Calculations on strontium manganese trioxide in Pnma, no. 62 with r2SCAN+rVV10 yield a shear modulus G of 50 GPa and a Young modulus of 127 GPa.